The Al PKA in Al<sub>2</sub>O<sub>3</sub> (alumina) (corundum structure, PKA coordinated by 6 O, 190-atom supercell, T = 0 K, recoil away from a neighbor about 3° off that bond axis, 14° from the direction to a bonded neighbor, 61° from the c axis, impact parameter 0.5 Å with the O atom 1.9 Å ahead, single trajectory at a PKA energy of 29.7 eV) was studied in RPBE on r²SCAN geometries (remark: not checked against measurements), where its total formation energy of the relaxed residual defects equals 10.89 eV.